DFT results

According to r2SCAN + T-matrix and Boltzmann transport, In-site Zn (ZnIn) in zinc-blende indium(III) arsenide (charge state -1, free-carrier scattering neglected, defect concentration 1 × 10²⁰ cm⁻³) (remark: this method missed its lab check on dopants that give free carriers; the change in the bonds probably reaches beyond the atoms calculated; the host's gap nearly or wholly closes in this functional) has an average mass-only phonon-defect scattering rate at 0.5 THz of 0.012 ns⁻¹, an average mass-only phonon-defect scattering rate at 1 THz of 0.28 ns⁻¹, an average mass-only phonon-defect scattering rate at 1.5 THz of 4.2 ns⁻¹ and an average mass-only phonon-defect scattering rate at 2 THz of 14 ns⁻¹.

According to HSE06, O-site C (CO) in monoclinic hafnium dioxide (3-fold Hf-coordinated O site, mean distance 2.08 Å, total magnetic moment 1 μB for q = +1 and 0 μB for q = 0, metastable configuration for q = 0) (remark: it has rearranged away from the named sites; one charge is never the lowest (negative U); such values missed their lab check) has an energy released on relaxing charge state +1 from the equilibrium geometry of charge state 0 to its own of 1.46 eV, a Huang-Rhys parameter for charge state +1, from the relaxed geometry of charge state 0 of 65, an effective vibrational energy ħΩ of the charge +1 state along the +1/0 configuration coordinate of 19 meV, an energy released on relaxing charge state 0 from the equilibrium geometry of charge state +1 to its own of 1.36 eV, a Huang-Rhys parameter for charge state 0, from the relaxed geometry of charge state +1 of 43 and an effective vibrational energy ħΩ of the charge 0 state along the +1/0 configuration coordinate of 27 meV.

According to rev-vdW-DF2, the reaction Ru(cod)(CO)3(g) + 2 HCHO(g) → Ru(s) + 4 C2H2(g) + 5 CO(g) + 4 H2(g) (cod: 1,5-cyclooctadiene) (remark: this method missed its lab check, putting depositions too far uphill) has a ΔE_rxn (electronic) of 13.22 eV, a ΔG_rxn (200 °C, each gas at 1 bar) of 4.76 eV, a ΔG_rxn (300 °C, each gas at 1 bar) of 3.27 eV and a ΔG_rxn (400 °C, each gas at 1 bar) of 1.78 eV.

According to r2SCAN with a full core hole, an O atom (neighbours Zn at 1.89 Å (which has 3 O), Ga at 1.92 Å (4 O), Ga at 2.13 Å (5 O), In at 2.22 Å (5 O); 1.81 Å from the defect) at an O vacancy (charge +2; the missing O was bonded to 1 In, 1 Ga and 2 Zn; nearest metals Zn at 2.0 Å, Ga at 2.1 Å, Zn at 2.1 Å, In at 2.9 Å and Zn at 3.1 Å) in InGaZnO₄ in a low-density amorphous state at 4.75 g/cm³ (broadening of 1 eV, energy axis shifted so the ZnO peak matches experiment) (remark: such values missed their lab check; a learned potential made the glass) has an onset energy of the oxygen K-edge NEXAFS spectrum at the 0.25 Mb level of 532.42 eV, an absorption-weighted mean photon energy ⟨E⟩ at the O K edge from 528 to 548 eV of 538.84 eV, an O K-edge XANES peak energy (peak 1 of 3) of 533.8 eV, an O K-edge absorption peak energy (2nd of 3 peaks) of 536.9 eV and an energy of the 3rd of 3 peaks in the O K-edge XAS spectrum of 545.0 eV.

At the optB88-vdW//rev-vdW-DF2 level, the reaction Ni(acac)2(g) + 2 Al(CH3)3(g) → Ni(s) + 2 Al(acac)(CH3)2(g) + C2H2(g) + 2 H2(g) (acac: acetylacetonate) (remark: this method missed its lab check, putting depositions too far uphill) shows a ΔE_rxn (electronic) of -1.38 eV, a ΔG_rxn (200 °C, each gas at 1 bar) of -2.71 eV, a ΔG_rxn (300 °C, each gas at 1 bar) of -2.92 eV and a ΔG_rxn (400 °C, each gas at 1 bar) of -3.13 eV.

At the PBEsol on HSE06 geometries level, a Co interstitial defect (Coᵢ) in 4H-silicon carbide [P6₃mc] (4H polytype, charge 0, spin 1/2, about Cs symmetry, nucleus: Si with 4 C at 1.87 to 1.99 Å and 1 Co at 2.22 Å, 2.22 Å from the atom with the most spin, mean of 2 alike) (remark: this charge is never the stable one; the isotropic part lacks core polarization) shows a ²⁹Si isotropic hyperfine coupling constant of 3.21 MHz and a ²⁹Si dipolar hyperfine coupling T (A∥ = a_iso + 2T) of -4.80 MHz.

According to rev-vdW-DF2//PBE0-D3(BJ), the gas-phase reaction Mo(acac)3 → Mo(CH3C(O)CHC(CH2)O)(acac)2 + H (acac: acetylacetonate) (remark: not checked against measurements) has a reaction enthalpy at 298 K of 304.6 kJ mol⁻¹.

At the HSE06 level, La-site Mn (MnLa) in hexagonal lanthanum(III) oxide (spin-polarized, total moment 4 μB at charge state 0 and 5 μB at charge state -1) (remark: a lower electronic state was found; such energies were too low in their lab check) shows an Eem^vert (e⁻ capture, initial q = 0) of 0.44 eV and a vertical electron photoionization energy of the defect in charge state -1 of 4.83 eV.

According to ωB97X-D3(BJ), the transition state of the gas-phase ligand exchange Cu(iPr-amd) + BH3 → CuH + BH2N(C(CH3)(NCH(CH3)2))(CH(CH3)2) (singlet path, step 2 of 2; iPr-amd: N,N'-diisopropylacetamidinate) has a B-N bond distance (bond that forms during the reaction) of 1.49 angstrom and a Mayer bond order of the B–N bond formed in the reaction of 0.96.

According to r2SCAN with semicore states, an O atom (bonded to 3 In and 1 Ga at 1.95 to 2.39 Å) in amorphous In-Ga oxide (In:Ga = 1:1) (defect-free, quenched sample 2) (remark: such values missed their lab check; a learned potential made the glass) has a ¹⁷O quadrupole coupling C_Q (eQV_zz/h) of 3.00 MHz.

According to DD-r2SCAN, the Ga-vacancy pair (GaSi–VSi) in zinc-blende SiGe (atomically ordered alloy, net magnetization 1 μB/cell (q = -2), 0 μB/cell (q = -3)) (remark: the same atoms are lower as another defect; the pair isn't bound at some charges; such values missed their lab check) has a vertical electron photoionization energy of the defect in charge state -3 of 0.19 eV and a vertical emission energy for radiative hole capture at charge state -3 of 0.91 eV.

At the r2SCAN level, a W interstitial defect (Wᵢ) in wurtzite gallium(III) nitride [P6₃mc] (spin state with total moment 2 μB for defect charge +2 and 1 μB for defect charge +1, metastable form of the defect at charge +2) (remark: such energies were too low in their lab check) shows a vertical electron photoionization energy of the defect in charge state +1 of 1.84 eV, a vertical emission energy for radiative hole capture at charge state +1 of 0.53 eV and a vertical optical ionization energy, hole to the valence band, initial charge state +2 of 2.36 eV.

At the HISS level, a vacant C site near the SiO₂/4H-SiC interface, SiO₂ on both polar faces (0.6 Å inside 4H-SiC from interface 2, where its C face (0001̄) meets SiO₂, site bonded to 4 Si) (remark: one site in one model; the defect moves or rebonds away from this site; the same calculation in HSE06 missed its lab check) shows a +2/+1 trap level above the valence band edge of 4H-SiC of 1.67 eV and a +1/0 trap level above the valence band edge of 4H-SiC of 2.35 eV.

At the B2GP-PLYP-D3(BJ)//ωB97X-D3(BJ) level, the gas-phase electron–BCl₂(OSiH₃) collision process yielding the BCl(OSiH₃)⁺ fragment ion, a neutral Cl atom and 2 free electrons (remark: not checked against measurements) shows a 0 K thermochemical limit for the reaction of 11.39 eV.

According to ωB97M-V/C-PCM//B3LYP-D4, the oxidative reaction of the HO₂⁻ ion with the Ge–Ge linkage of GeHF₂–GeH₃ (a molecular model of germanium) in aqueous medium (3 extra explicit H2O, [etchant] = 1 M, multistep oxidation pathway) (remark: this method missed its lab check; probably too high, as this functional overestimates saddles with a long O-O bond; ωB97M-V's barriers for Ge and SiGe are far above those from measured etch rates) has a ΔG‡(25 °C, largest rise from reactants or any earlier minimum, incl. off-path) of 100.4 kJ mol⁻¹ and a log10 of the reaction rate per bond in 1/s from the Eyring equation at 25 °C with 1 M etchant of -4.8.

According to harmonic transition-state theory on rev-vdW-DF2, the reaction Si2H6* → 2 SiH3* on Si-terminated C54-TiSi2(111) precovered with 4.4 CH3CH(CH3)O per nm² (surface cell area 1.36 nm²) (remark: this method missed its lab check on clean surfaces' barriers; the surface itself rearranges; an adsorbed state may be short-lived; the layer has a lower arrangement that the search missed; counts from the reactant's rearranged layer; the top may be too high, as its layer is in a higher form than the reactant's; the search may have missed a lower arrangement of the layer; only an estimate, as no saddle converged) has a log10 of the reverse rate constant in s⁻¹ at 300 °C, per site at unit coverages of 8.4.

According to r2SCAN+rVV10, the etch step *NiBr + *Br → NiBr2(g) (the Ni is an adatom, and takes Br from the terrace) on (110) NiAl with 1.1 Br nm⁻² on its terrace (0.92 nm² surface cell) (remark: not checked against measurements) has an activation barrier of 0.23 eV and a reverse barrier from the adsorbed products of 0.12 eV.

According to ωB97M-V/SMD//B3LYP-D4 with 12 explicit outer waters and a learned potential's vibrations, the aqueous conversion of [Sb(C6H6O7)(OH)(H2O)] (square pyramidal, singlet, ligand bound by 1 alcohol O and 2 carboxyl O, protonated at carboxyl O ×2) to [Sb(C6H6O7)(OH)(H2O)] (seesaw, singlet, ligand bound by 1 alcohol O and 1 carboxyl O, protonated at carboxyl O ×2) (ligand, in any protonation state: citrate) (remark: not checked against measurements; unsure by about 10 kJ/mol) has a standard Gibbs energy difference (products − reactants) at 25 °C of 13.0 kJ mol⁻¹.

At the PBEsol on r2SCAN+rVV10 geometries level, a (001) slab in vacuum with 2 cation layers cleaved from bulk α-PbO₂-type TiO₂ (space group Pbcn) (indices based on a 4.5 × 5.5 × 4.9 Å unit cell, bare surfaces) (remark: not checked against measurements; the film left that phase as it relaxed, and what it became depends on the search; these methods wrongly put other TiO2 phases below rutile) shows a relative energy with respect to the bulk rutile phase (P42/mnm) of 777.2 meV per cation.

According to harmonic transition-state theory on r2SCAN+rVV10//rev-vdW-DF2, Si₃H₈* → SiH₃SiH₂SiH₂* + H* on the Ni/Si-terminated NiSi(010) surface (lattice parameters b < a < c) (remark: the same calculation in rev-vdW-DF2 missed its lab check on barriers; the barrier may be too low, as DFT didn't follow the whole path) has a log10 of the reverse rate constant in s⁻¹ at 300 °C, per site at unit coverages of 5.1 and a base-10 logarithm of the reactive sticking coefficient at 300 °C of 0.0.

At the r2SCAN ΔSCF on HSE06 geometries level, an O atom (bonded to 1 Ga at 1.91 Å, 1 In at 2.16 Å and 1 Hf at 2.27 Å; 2.9 Å from the defect's centre; 2.1 Å into the amorphous In3GaZn2O8 from the interface) at N on O's site with added H (charge 0; 2.4 Å into the amorphous In3GaZn2O8 from the interface) in a stack of a-HfO₂/a-In₃GaZn₂O₈ stack (remark: atoms' shifts narrowly missed their lab check; one small model of the interface; a lower structure may be missing) shows an O 1s CLS vs. the same atom with the defect absent of 0.03 eV.

According to rev-vdW-DF2, the reaction BO* → B* + O* on W(110) has a B–O distance in the transition state, breaking bond of 1.92 angstrom, a magnitude of the imaginary frequency at the transition state in the rigid-slab approximation of 437 cm^-1, a transition-state net Bader charge of the adsorbate of -1.47 e and a ZPE(TS) − ZPE(reactant state) of -0.05 eV.

At the DD-RSH-CAM level, Zr-site Cr (CrZr) in zirconium oxide (ZrO₂) [Pca2₁] shows a nearest-neighbour Cr–O distance, charge state -2 of 2.06 angstrom, a distance of the Cr atom from the lattice site, charge -2 of 0.18 angstrom, a nearest-neighbour Cr–O distance, charge state -3 of 2.06 angstrom and a distance of the Cr atom from the lattice site, charge -3 of 0.15 angstrom.

According to HSE06 on r2SCAN geometries, an O atom (bonded to 1 In, 1 Ga and 1 Zn; 2.75 Å from the defect) at interstitial H (charge +1; as a hydroxyl; nearest metals In at 2.6 Å, Ga at 2.6 Å, In at 2.7 Å, Ga at 2.8 Å and In at 2.8 Å) in amorphous In-Ga-Zn oxide (In:Ga:Zn = 2:1:1) (remark: such values missed their lab check; a learned potential made the glass) has a ¹⁷O quadrupole coupling C_Q (eQV_zz/h) of 5.42 MHz.

At the ωB97M(2)//PBE0-D3(BJ) level, the gas-phase reaction Al2Cl6 → 2 AlCl3 shows a heat of dissociation at 298 K of 127.1 kJ mol⁻¹.

According to HSE06, the nitrogen-on-oxygen substitutional defect in amorphous indium-gallium-zinc oxide (In:Ga:Zn molar ratio of 2:2:1) (O site, original bond lengths 1.86 Å (Ga), 2.09 Å (In), 2.23 Å (In), Fermi energy at the CBM, relative to ½N₂ and ½O₂) (remark: a learned potential made the glass; not checked against measurements, and a related check on crystals missed; one site in one model) has a charged-state formation energy (q = -1) of 3.73 eV.

According to PW6B95-D3(BJ)//ωB97X-D3(BJ), the vapor-phase conversion of IrF₆ to Ir(N(CH₃)₂)F₅ by protonolysis with HN(CH₃)₂ (byproduct HF) (remark: the same calculation in ωB97M-V missed its lab check on activation energies; strong spin-orbit coupling is left out) has an enthalpy of activation at 298 K relative to the separated reactants on the quartet path of 15.7 kJ mol⁻¹.

According to ωB97M-V//ωB97X-D3(BJ), gaseous Zr(SiH3)(OMe)3 (name: trimethoxo(silyl)zirconium) has an RMS radius of the vertically ionized orbital of 1.7 angstrom.

At the PBE0-D3(BJ)//ωB97X-D3(BJ) level, the gas-phase dissociation MgH(OMe) → Mg(OMe) + H (remark: not checked against measurements) shows a bond dissociation energy D_0 of 2.78 eV.

At the r2SCAN level, oxygen vacancy (V_O) close to the interface between amorphous Al₂O₃ and amorphous In₃GaZn₂O₈ (mixed In/Zn coordination (2 In, 2 Zn), 5.2 Å inside a-In₃GaZn₂O₈ from interface 2) (remark: one site in one model; shallow levels aren't counted; a lower structure may be missing) shows a thermodynamically stable charge state for all Fermi levels in the gap of amorphous In₃GaZn₂O₈ of 2 e.

At the PBEsol on r2SCAN geometries level, an extra Cu atom in amorphous MgSiO3 (charge +2, Fermi level at mid-gap, mean over cells' lowest sites) (remark: not checked against measurements; a learned potential made the glass; the glass settled further in some cells) shows a dissolution energy relative to bulk Cu of 2.81 eV and a solution energy referenced to the isolated Cu atom of -1.26 eV.

According to RPBE//r2SCAN+rVV10, the reaction GeH3C4H9(g) → GeH2C4H9* + H* (dissociative adsorption) at two neighbouring rebonded atoms at a step's foot (bare Si and bare Si) on stepped silicon (001)-(2×1) surface, rebonded SB edge structure, all other surface sites capped by H (4.73 nm² surface cell) (remark: r2SCAN+rVV10 missed its lab check on barriers; the saddle may be that of another motion) has a forward reaction barrier from the adsorbed state of 0.01 eV, a TS energy vs. separated reactants of 0.05 eV, a reverse barrier of 2.09 eV and an overall barrier height, largest energy difference between any state and a later, higher one of 0.05 eV.